crystal; system; method; remark; mean initial-state O 1s core-level shift (CLS) in binding energy vs. the same atoms without the defect [eV]
a-InGaO (In:Ga = 3:1); "13 O atoms (those within 4 Å of the defect) at interstitial H (charge -1; as H on metal; nearest metals In at 1.8 Å, In at 2.1 Å, In at 2.3 Å, In at 2.8 Å and In at 3.5 Å)"; DFT (r2SCAN); "not checked against measurements; a learned potential made the glass; usually not the lowest form at this charge; without the cell's charged background, about 0.2 eV higher per unit of positive charge"; -0.12
amorphous form of Ga2O3; "16 O atoms (those within 4 Å of the defect) at an O vacancy holding one H (charge -1; as H on metal; the missing O was bonded to 3 Ga; nearest metals Ga at 1.7 Å, Ga at 1.9 Å, Ga at 2.1 Å, Ga at 3.1 Å and Ga at 3.3 Å)"; DFT (r2SCAN); "not checked against measurements; a learned potential made the glass; metals trap two of the electrons; includes a lasting rearrangement of the glass; without the cell's charged background, about 0.2 eV higher per unit of positive charge"; 0.03